{"formula": "monoclinic SrMg₃C₈", "sg": "Cm, #8", "xc": "r2SCAN+D4", "remark": "doubtful: it includes the strain energy of another functional's geometry", "excess enthalpy over a mechanical mixture of C2/m MgC₂ and C2/m SrC₂ [meV per atom]": 66.78}